At the rev-vdW-DF2//r2SCAN+rVV10 level, the reaction 1/2 F2(g) → F(surface) on Au(111) surface carrying 13.7 adsorbed fluorine atoms per nm², with no termination before adsorption (in-plane supercell area: 0.87 nm2) (remark: r2SCAN+rVV10 missed its lab check; a rebuilt layer, which a real surface needn't reach) shows a cumulative average reaction energy up to this coverage, starting from zero of -1.57 eV and an avg. reaction energy, initial coverage 10.3 nm⁻², final coverage as stated of -1.49 eV.
According to RPBE//r2SCAN+rVV10, the reaction 1/2 H2(g) → H(surface) on (10-10) face of beta-Si3N4, initially pristine, after hydrogen adsorption to a coverage of 4.5 atoms per nm² (in-plane supercell area: 1.32 nm2) (remark: not checked against measurements; a rebuilt layer, which a real surface needn't reach) has a cumulative average reaction energy up to this coverage, starting from zero of -1.50 eV and an avg. reaction energy, initial coverage 3.0 nm⁻², final coverage as stated of -1.55 eV.